Simulation summary

[PET-OMat-S (machine-learned potential)] vacancy-ordered double perovskite Cs2PtBr6 in Fm-3m, (110) surface, 15.0 Å film: surface energy σ = 0.1 J/m2
[PBEsol+D3(BJ)] SiO₂, (0001)-oriented film, roughly 7 Å in thickness, outermost O sites occupied by S: calculated smallest direct gap = 2.709 eV
[PBE] tetragonal MoRuK₂O₆ in P4/mmm, Ga_Ru center, 1/4 substitution: a = 3.928 Å, c lattice constant = 7.897 Å, doped-site bond distance d_avg, averaged over the 6 nearest neighbours = 2.025 Å, relative change in mean atomic volume = 0.227 %
[PBEsol] tetragonal AgCo in P4/nmm, (110) surface, film thickness 7.7 Å: net magnetization = 0.9 μB per atom
[LDA] tetragonal TaSiAs in P4/nmm, neutral Asᵢ center, 24-atom host supercell: D(E) averaged from about 0.4 eV below to about 0.4 eV above EF = 0.328 states/eV per atom
[AM05] zinc blende GaAs in F4̄3m, (110) surface, film thickness 22.0 Å: surface energy σ = 0.7 J/m2 [observed: surface energy 0.73 J/m² (single crystal, (110) face, indentation bend fracture)]
[PBE] W2MoN3 in P-6m2, (11-20) surface, 8.5 Å film: D(E) averaged from about 0.2 eV below to about 0.2 eV above EF = 0.512 states/eV per atom
[PBE] trigonal ordered Sn₀.₃₇₅Ge₀.₆₂₅ in P3m1, neutral Vac_Sn center (site 3 of 3), 32-atom host supercell: calculated energy separation between the highest filled and lowest empty states = 0.000 eV
[PBE] Ni2GeSi in P21, (100) surface, 4.5 Å film: D(E) averaged from about 0.2 eV below to about 0.2 eV above EF = 0.412 states/eV per atom
[PET-OMAD-S (machine-learned potential)] MoGeSi in I4mm, (110) surface, 11.5 Å film: surface energy σ = 1.8 J/m2
[r²SCAN] orthorhombic PdSe₂ in Pbca, neutral Vac_Pd center, 24-atom simulation cell, Se-rich chemical potentials (remark: doubtful: it includes the strain energy of another functional's geometry): formation energy E_f = 0.1 eV
[r²SCAN] BaSrZr2O6 in I-42m, Ta substituting for Zr, 1 in 8 (remark: doubtful): cell spin magnetic moment = 0.259 Bohr magnetons, maximum local spin moment = 0.037 Bohr magnetons
[PBE] K2WCl6 in Fm-3m, Rb substituting for K, 1 in 8: a = 10.02 Å, doped-site bond distance d_avg, averaged over the 12 nearest neighbours = 3.575 Å, relative change in mean atomic volume = 0.786 %
[LDA] Mg3ZnO4 in R-3m, neutral Mg vacancy (site 2 of 2), 32-atom cell: cell spin magnetic moment = 0.000 Bohr magnetons, maximum local spin moment = 0.000 Bohr magnetons
[PBE] ilmenite-type TaLiO₃, (0001) surface, film thickness 4.8 Å: electron affinity = 2.1 eV
[rev-vdW-DF2] orthorhombic ordered W₀.₅Mo₀.₅Te₂ in Pmma, 2D slab, 2L (remark: doubtful): average electron effective mass = 1.34 m0